formula & space group & system & functional & remark & result \\
\hline
CuZr₄N₂ & #11 & W atom occupying a Zr lattice site (W_Zr) (16-fold site), 1 in 16 & vdW-DF & - & density of states N(E) averaged over approximately EF ± 0.4 eV 0.468 states/eV per atom \\
Al₃Ni₂U & #65 & - & rVV10 & - & density of states N(E) averaged over approximately EF ± 0.4 eV 0.929 states/eV per atom; largest atomic spin magnetic moment 1.716 μ_B \\
CaMg5InGa & C2/c & - & DFT-PBEsol & - & density of states N(E) averaged over approximately EF ± 0.4 eV 0.350 states/eV per atom \\
Ga₂PdRu & #65 & - & DFT-PBEsol & - & density of states N(E) averaged over approximately EF ± 0.4 eV 0.293 states/eV per atom \\
RhMg₂ & #139 & neutral missing Rh atom (v_Rh), 27-atom cell & SG4 & - & density of states N(E) averaged over approximately EF ± 0.4 eV 0.366 states/eV per atom \\
SnNi₂Pu₂ & #127 & - & DFT-PBEsol & not the ground state & density of states N(E) averaged over approximately EF ± 0.4 eV 2.655 states/eV per atom; spin polarisation of the electronic states near the Fermi level 78.60 %; largest atomic spin magnetic moment 4.632 μ_B \\
Al₃NiPt & #11 & - & LAK & - & density of states N(E) averaged over approximately EF ± 0.4 eV 0.209 states/eV per atom \\
1T-VS₂ & #164 & - & OFR2 & - & density of states N(E) averaged over approximately EF ± 0.4 eV 0.567 states/eV per atom; spin polarisation of the electronic states near the Fermi level 43.35 %; largest atomic spin magnetic moment 0.939 μ_B \\
TiRhAs & P31m & Mn substituting for Ti, 1 in 9 & DFT-HSE06 & - & density of states N(E) averaged over approximately EF ± 0.4 eV 0.417 states/eV per atom; spin polarisation of the electronic states near the Fermi level 3.59 %; total spin magnetic moment of the cell 2.861 μ_B; largest atomic spin magnetic moment 4.314 μ_B \\
NbTiPb₂O₆ & #123 & - & DFT-HSE06 & - & density of states N(E) averaged over approximately EF ± 0.4 eV 0.221 states/eV per atom \\
Cu₄PdTa & #216 & Pt atom occupying a Pd lattice site (Pt_Pd), 1 in 4 & BLYP & - & density of states N(E) averaged over approximately EF ± 0.4 eV 0.453 states/eV per atom \\
LaZr2Ga2 & I4/mmm & neutral Ga-on-La antisite, 25-atom cell & HSEsol & - & density of states N(E) averaged over approximately EF ± 0.4 eV 0.871 states/eV per atom \\
InIrCa₂N & #123 & - & OFR2 & - & density of states N(E) averaged over approximately EF ± 0.4 eV 0.452 states/eV per atom \\
Y8SbB18 & R3m & middle pair & DFT-r2SCAN & - & density of states N(E) averaged over approximately EF ± 0.4 eV 0.265 states/eV per atom \\
Ru₂LaSrSi₂ & #99 & neutral missing Ru atom (v_Ru), 24-atom cell & rSCAN & - & density of states N(E) averaged over approximately EF ± 0.4 eV 0.634 states/eV per atom \\
Hf2TiCu4Si4 & C2/m & neutral Cu-on-Si antisite (next to 2 Cu, 4 Hf, 1 Si and 2 Ti), 33-atom cell & r2SCAN+rVV10 & - & density of states N(E) averaged over approximately EF ± 0.4 eV 0.382 states/eV per atom \\
In₃AsSb₂ & #1 & neutral missing As atom (v_As), 36-atom cell & DFT-PBEsol & doubtful: a label or description may not fit the structure that was computed & density of states N(E) averaged over approximately EF ± 0.4 eV 0.419 states/eV per atom \\
Al₈Cu₃Ag₂ & #65 & - & DFT-r2SCAN & - & density of states N(E) averaged over approximately EF ± 0.4 eV 0.241 states/eV per atom \\
Mn₄NbTi₃ & #47 & W atom occupying a Ti lattice site (W_Ti) (14-fold site), 1 in 12 & DFT-HSE06 & - & density of states N(E) averaged over approximately EF ± 0.4 eV 0.755 states/eV per atom \\
NiNa₂KO₂ & #139 & Mn atom occupying a Ni lattice site (Mn_Ni), 1 in 5 & DFT-r2SCAN & doubtful: the cells may be in different spin or electronic states, so their differences needn't come from the stated change & density of states N(E) averaged over approximately EF ± 0.4 eV 0.090 states/eV per atom; spin polarisation of the electronic states near the Fermi level -98.99 % \\
Ga₂ZnAuSr & #119 & neutral missing Au atom (v_Au), 25-atom cell & BEEF-vdW & - & density of states N(E) averaged over approximately EF ± 0.4 eV 0.458 states/eV per atom \\
ScMg₇ & #225 & Y atom occupying a Sc lattice site (Y_Sc), 1 in 8 & DFT-r2SCAN & - & density of states N(E) averaged over approximately EF ± 0.4 eV 0.687 states/eV per atom \\
La₃CaSe₄ & #221 & neutral Ca on the Se site (Ca_Se) (next to 6 La), 32-atom cell & DFT-PBEsol & - & density of states N(E) averaged over approximately EF ± 0.4 eV 0.507 states/eV per atom \\
BaSnZnSb2 & Cc & neutral Ba vacancy, 30-atom cell & DFT-r2SCAN & doubtful & density of states N(E) averaged over approximately EF ± 0.4 eV 0.196 states/eV per atom \\